Calculations on LaNi2Ga [R-3m] with r2SCAN-L yield a density of states N(E) averaged over approximately E_F ± 0.2 eV of 0.731 states/eV per atom and a mean Fermi speed of 3.916 10⁵ m/s.
Calculations on AgMgSr2 [P4/mmm] with DFT-LDA yield a density of states N(E) averaged over approximately E_F ± 0.2 eV of 0.835 states/eV per atom.
With DFT-LDA, we obtain for Pt2ScZn [I4/mmm] (-0.75% [100] uniaxial strain) a density of states N(E) averaged over approximately E_F ± 0.2 eV of 0.283 states/eV per atom, a mean Fermi speed of 7.478 10⁵ m/s, an E_strained − E_unstrained of 0.420 meV/atom and a uniaxial stress (+ tensile, − compressive) of -1.102 GPa.
With GGA-PBEsol, we obtain for Ru2CuNi [Pmm2] a density of states N(E) averaged over approximately E_F ± 0.2 eV of 0.905 states/eV per atom, a mean Fermi speed of 3.521 10⁵ m/s, a Voigt–Reuss–Hill shear modulus of 127.3 GPa, a modulus of elasticity (Hill average) of 328.6 GPa, an orientationally averaged unscreened plasma frequency of 5.644 eV and a direction-averaged ρλ of 6.724 10⁻¹⁶ Ω m².
Calculations on OsSnZr [P-62m] with optB86b-vdW yield a density of states N(E) averaged over approximately E_F ± 0.2 eV of 0.444 states/eV per atom.
With AM05, we obtain for Au2MgSr [P4/mmm] a density of states N(E) averaged over approximately E_F ± 0.2 eV of 0.447 states/eV per atom.
Calculations on Al3Ir2PtTi3 [P-62m] with WC yield a density of states N(E) averaged over approximately E_F ± 0.2 eV of 0.383 states/eV per atom.
With LDA (VWN), we obtain for AgPtY2 [P4/mmm] a density of states N(E) averaged over approximately E_F ± 0.2 eV of 0.709 states/eV per atom and a mean Fermi speed of 5.446 10⁵ m/s.
With r²SCAN, we obtain for CuHf2Zn [P4/mmm] a density of states N(E) averaged over approximately E_F ± 0.2 eV of 1.047 states/eV per atom, a mean Fermi speed of 2.331 10⁵ m/s, an orientationally averaged unscreened plasma frequency of 3.782 eV, a Drude plasma frequency for light polarized in the basal plane of 3.884 eV, a Drude plasma frequency for light polarized along c of 3.568 eV and a direction-averaged ρλ of 10.69 10⁻¹⁶ Ω m².
With GGA-PBEsol, we obtain for CaNiS2 [Cmcm] a density of states N(E) averaged over approximately E_F ± 0.2 eV of 0.467 states/eV per atom.
With r2SCAN+SOC, we obtain for CoO2Pt delafossite (+3% biaxial strain parallel to (10-10)) (remark: doubtful: the average over energy may be far from the value at the Fermi level itself, and can even change the other way) a density of states N(E) averaged over approximately E_F ± 0.2 eV of 0.177 states/eV per atom.
With optB88-vdW, we obtain for Lu3N2 [P-3m1] (lattice fixed to that of Sc3N2) a density of states N(E) averaged over approximately E_F ± 0.2 eV of 0.246 states/eV per atom.